| Formula | Symmetry | Case | Method | Remark | Result |
|---|---|---|---|---|---|
| Ag2Hg | No. 191 | in the unit cell of Ag2Bi | PBE | - | average nearest-neighbor distance 2.978 Å; average distance from the Hg site to its 14 nearest neighbors 3.271 Å |
| CrB-type YbSi | Cmcm | - | LDA (VWN) | doubtful: the average over energy may be far from the value at the Fermi level itself, and can even change the other way | density of electronic states g(E) within roughly 0.2 eV on either side of the Fermi level 2.189 states/eV per atom |
| PbGe9 | No. 44 | - | r²SCAN | - | E_f 0.07 eV/atom |
| VOCl | - | atomically thin sheet, in-plane strain: -1.2%, biaxial | PBEsol | - | average nearest-neighbor distance 2.067 Å; thickness excluding van der Waals radii 5.052 Å; minimum first-shell distance around Cl 2.332 Å; longest center-to-vertex distance in the Cl coordination polyhedron 2.332 Å |